DFT results

With optB88-vdW//r2SCAN+rVV10, we obtain for tris(cyclopentadienyl)lanthanum adsorbed on a full inhibitor layer of butanethiol (bound by BuSH + OH* → C4H9S* + H2O; 3.3 per nm²), less one molecule per cell, on a-HfO2 with an OH site density of 6.7 sites/nm² (1.19 nm² of surface per supercell) (remark: not checked against measurements; one patch of a glass that a learned potential made) an E_ads of the molecule (negative = bound) of -1.68 eV. Calculations on the reaction [C8H17O3P]H* + Ru(EtCp)2 → [C8H17O3P]Ru(EtCp)* + EtCpH (Ru(EtCp)2 = bis(ethylcyclopentadienyl)ruthenium) at a full inhibitor layer of octylphosphonic acid (bound by OctPO3H2 → PC8H18O3* + ½ H2; 5.0 per nm²) on pristine TiN(100) (10 Pa gas pressure, 1.78 nm² cell) with transition-state theory on optB88-vdW//r2SCAN+rVV10 (remark: not checked against measurements; from a constrained structure, not a true saddle; its electronic state is in doubt; the final products' energy is unknown; with estimated vibrations) yield a log₁₀ of the net reaction rate per surface site (s⁻¹) at 150 °C, side reactions ignored of -90.2, a log₁₀ of the net reaction rate per surface site (s⁻¹) at 250 °C, side reactions ignored of -73.1 and a log₁₀ of the net reaction rate per surface site (s⁻¹) at 350 °C, side reactions ignored of -61.5. With transition-state theory on r2SCAN+rVV10, we obtain for the reaction HfCl4 → HfCl3* + Cl* at a full inhibitor layer of (dimethylamino)dimethyl(octyl)silane (bound by SiMe2(nOct)(NMe2) → SiC12H28N* + ½ H2; 1.9 per nm²), less one molecule per cell, on clean Ru(0001) surface (10 Pa gas pressure, 1.57 nm² cell) (remark: not checked against measurements; from a constrained structure, not a true saddle; the inhibitors move aside, over an unknown barrier; the rate leaves out the wait in a deeper state, so may be far too fast; the reference layer relaxed to a lower form; the top may be a constrained point on the way into the layer; with estimated vibrations) a log10 of the backward rate constant (s⁻¹) at 250 °C of -7.2 and a log10 of the reaction probability at 250 °C of 0.0. With transition-state theory on optB88-vdW//r2SCAN+rVV10, we obtain for the reaction [C5H7O2]* + Ru(tmm)(CO)3 → [C5H7O2]Ru(tmm)(CO)2* + CO (Ru(tmm)(CO)3 = tricarbonyl(trimethylenemethane)ruthenium) at a full inhibitor layer of acetylacetone (enol) (bound by Hacac → C5H7O2* + ½ H2; 2.7 per nm²) on clean W(110) surface (10 Pa gas pressure, 1.48 nm² cell) (remark: not checked against measurements; a higher saddle may lie on the way; from a constrained structure, not a true saddle; the top may be a constrained point on the way into the layer; with estimated vibrations) a log10 of the first-order rate constant for reaction of the adsorbed species, in s⁻¹, at 250 °C of -14.2. With r2SCAN+rVV10, we obtain for dimethylamine adsorbed on a full inhibitor layer of (dimethylamino)trimethylsilane (bound by SiMe3(NMe2) + H* → SiC3H9* + C2H7N; 0.7 per nm²) on methylated amorphous SiO2 (a model of SiOCH), with 2.8 Si-CH3 and 1.4 OH per nm² (1.45 nm² cell) (remark: one patch of a glass that a learned potential made; the slab may have a lower form) a change in surface dipole moment per simulation cell upon adsorption (positive when its positive end faces outward) of -0.11 e Å, a ZPE correction to E_ads of 0.02 eV and a ΔS_ads (harmonic, 250 °C, 1 bar) of -137 J/(mol K). With transition-state theory on optB88-vdW//r2SCAN+rVV10, we obtain for the reaction Ru(tmm)(CO)3 → Ru(tmm)(CO)2* + CO* (Ru(tmm)(CO)3 = tricarbonyl(trimethylenemethane)ruthenium) at a full inhibitor layer of isopropanol (bound by iPrOH → C3H7O* + ½ H2; 3.4 per nm²) on clean Cu(111) surface (10 Pa gas pressure, 1.48 nm² cell) (remark: not checked against measurements; from a constrained structure, not a true saddle; the inhibitors move aside, over an unknown barrier; the top may be a constrained point on the way into the layer; with estimated vibrations) a log10 of the first-order rate constant for reaction of the adsorbed species, in s⁻¹, at 250 °C of -3.5, a log10 of the backward rate constant (s⁻¹) at 250 °C of 8.8 and a log10 of the site-normalised forward rate (s⁻¹) at 250 °C, reverse step neglected of -11.5.